DFT results

| crystal | functional | energy from the start [eV] |
|---|---|---|
| Ge: germanium with 2 O and 1 Si added, structure 3b9005 | r2SCAN meta-GGA | -2.08 |
| HfO2: monoclinic HfO2 with 3 O added, in charge state −2, structure b6f5c7 | PBEsol | -0.57 |
| Si: silicon with 1 B and 2 O added, and 2 Si removed, in charge state −1, structure 98fe22 | PBEsol | -0.78 |
| AlN: AlN with 1 C added, and 1 Al and 2 N removed, in charge state +1, structure bebcb9 | PBEsol | -1.30 |
| SiO2: α-quartz with 2 O removed, structure 2c0060 | PBEsol | -0.02 |
| BN: monolayer hexagonal BN with 1 C and 1 O added, and 3 B removed, structure 629a8d | PBEsol | -4.56 |
| ZrO2: monoclinic ZrO2 with 2 Cl and 1 F added, and 2 O removed, in charge state +1, structure 0927fd | PBEsol | -0.25 |
| Ru: the Ru(0001) surface with 1 N, 1 O, 1 Ru and 1 H added, structure c49d91 | PBEsol | -0.38 |
| MoS2: monolayer MoS2 with 3 H added and 1 S removed, structure 313d01 | PBEsol | -0.85 |
| Al2O3: α-Al2O3 with 2 N added and 1 O removed, in charge state −2, structure 861e49 | r2SCAN meta-GGA | -1.79 |
| InSe: monolayer InSe with 1 Au and 2 O added, and 1 Se removed, structure b30d55 | PBEsol | -3.20 |
| In2O3: In2O3 with 1 N and 2 H added, in charge state −1, structure dc6a01 | PBEsol | -3.83 |
| GaN: GaN with 1 C and 1 O added, and 1 N removed, in charge state +2, structure e9d38c | PBEsol | -4.56 |
| MgO: MgO with 2 B and 1 N added, and 1 Mg and 1 O removed, in charge state +1, structure eb0603 | PBEsol | -0.43 |
| InAs: InAs with 4 As added, in charge state +1, structure 6228ed | PBEsol | 0.91 |
| SiC: 4H-SiC with 1 C and 2 N added, structure a892cc | r2SCAN meta-GGA | -1.11 |